Compound; Space group; Case; Functional; Remark; VBM depth below vacuum [eV]; experiment
Zn3Mg2S2Te3; R3m, rhombohedral; (11-20) surface plane, 4.2 Å film; r²SCAN; -; 6.02; -
ScKO2; P63/mmc, hexagonal; (11-20) surface plane, 6.4 Å film; HSE12; -; 4.71; -
germanium ditelluride (GeTe2); -; slab cut parallel to the (001) plane, about 12 Å thick, with Se for the outermost Te; HSE; -; 5.54; -
GaIn3Se2S2; Pm, monoclinic; freestanding sheet, 2 layers; LDA; doubtful; 6.13; -
NbSeSI2; P-1, triclinic; freestanding sheet, 1 layer; rVV10; -; 5.33; -
SnVS4; P2/c, monoclinic; freestanding sheet, 1 layer; r²SCAN+D3(BJ); -; 6.37; -
fergusonite gadolinium niobate; -; (110) surface plane, 14.4 Å film; GGA-PBEsol; -; 5.24; -
Sb2AsSe2; C2/m, monoclinic; freestanding sheet, 1 layer; r²SCAN+D3(BJ); -; 4.44; -
AgLi2AsS4; I-42m, tetragonal; (100) surface plane, 5.5 Å film; GAM; -; 5.95; -
W2S3Se; P21/m; sheet, 1 layer; LDA; doubtful; 5.98; -
SnZrO4; I-4m2, tetragonal; (100) surface plane, 5.9 Å film; LDA; -; 6.52; -
Al5P2As3; C2, monoclinic; (100) surface plane, 8.8 Å film; GGA-PBEsol; -; 4.85; -
Al4GaAsSb4; Imm2, orthorhombic; (100) surface plane, 6.4 Å film; r²SCAN; -; 5.20; -
NaAg2Cl3; I4/mmm; (001) surface, 16.4 Å film; GGA-PBEsol; -; 5.57; -
stishovite (silica); -; (100) surface plane, 10.5 Å film; revTPSS; -; 8.59; SiO2 (amorphous): ionisation energy = 9.4 eV
Ga2TeSe; P3m1, trigonal; freestanding sheet, 2 layers; rev-vdW-DF2; doubtful; 4.99; -
calcium iodide (CaI2); -; Br_I center in a sheet, 1 in 24; GGA-PBEsol; -; 6.69; -
lanthanum dititanate (La2Ti2O7); C2/m, monoclinic; (110) surface plane, 5.8 Å film; r²SCAN; -; 6.29; -
HgCdMg2Te4; P3m1, trigonal; (11-20) surface plane, 6.9 Å film; HISS; -; 6.16; -
AlIn4As3Sb2; R3m, rhombohedral; (11-20) surface plane, 8.7 Å film; optPBE-vdW; -; 4.99; -
CaPtH4; Immm; (100) surface, 3.9 Å film; GGA-PBEsol; -; 5.98; -
VTa2O6; C2/m, monoclinic; (010) surface plane, 7.4 Å film; TM; -; 3.19; -
Cs2PoCl2Br4; I4/mmm, tetragonal; (101) surface plane, 18.8 Å film; HISS+SOC; -; 7.09; -
Cd3HgO4; Pmn21; (010) surface, 12.7 Å film; GGA-PBEsol; -; 5.86; -
CdCs2GeTe4; I-42m, tetragonal; (100) surface plane, 18.0 Å film; r²SCAN+D3(BJ); -; 5.28; -
monoclinic Cu2SiS3; -; (010) surface plane, 16.6 Å film; r²SCAN; -; 5.42; -
TeSe2; -; freestanding sheet; HSE; doubtful: the cell's symmetry or starting geometry may have kept it from a lower structure; 5.69; -
ZnCaBaAs2; Cmc21, orthorhombic; (110) surface plane, 16.7 Å film; GGA-PBEsol; -; 2.87; -
CuYS2; P212121, orthorhombic; (001) surface plane, 12.4 Å film; HISS; -; 6.61; -
NbBi2NaO6; P21/c, monoclinic; (010) surface plane, 9.1 Å film; GGA-PBEsol; -; 5.57; -
Cd2SPo; I-42d, tetragonal; (110) surface plane, 6.7 Å film; HSE; -; 5.68; -
ScRbTe2; R-3m, rhombohedral; (11-20) surface plane, 8.5 Å film; r²SCAN+D3(BJ)-ATM; -; 4.50; -